Calculated properties

1. scandium indium aluminum nitride (ScInAlN$_{3}$) (space group Cm), Cm site ordering, fraction of unlike pairs = 29%: HSEsol (remark: doubtful: it includes the strain energy of another functional's geometry) energy relative to the Cc order -7.939 meV/atom
2. MgZn3O4 (space group Pm): PET-OMat-S+D3(BJ) (machine-learned potential) energy relative to the Cc order -0.094 meV/atom